We ran r2SCAN on B19 ZrPd and found that its density of states at the Fermi energy is 0.90 per eV per atom.

When Mg5Pd4Al4 in I4/m is calculated with r2SCAN, the density of states at the Fermi energy is 0.22 per eV per atom.